DFT results

Task: estimate the GGA-PBEsol result for MnSn$_4$ (No. 69).
Answer: average DOS within approximately ±0.4 eV of the Fermi level 0.592 states/eV per atom and maximum spin magnetic moment on a single atom 2.550 Bohr magnetons

Q: What does HSE give for lead on the tin site (Pb$_{\mathrm{Sn}}$) (3-fold site) in Y$_3$Co$_2$Sn$_3$ (No. 2) (1 of 12 replaced)?
A: The average DOS within approximately ±0.4 eV of the Fermi level is 0.434 states/eV per atom.

Task: estimate the SCAN+rVV10 result for TiPdGe (No. 157) (remark: doubtful: the average over energy may be far from the value at the Fermi level itself, and can even change the other way).
Answer: average DOS within approximately ±0.4 eV of the Fermi level 0.576 states/eV per atom

Q: What does OFR2 give for antimony on the tin site (Sb$_{\mathrm{Sn}}$) (site 1 of 2) in SnGe$_3$Si (No. 160) (1 of 6 replaced)?
A: The average DOS within approximately ±0.4 eV of the Fermi level is 0.198 states/eV per atom.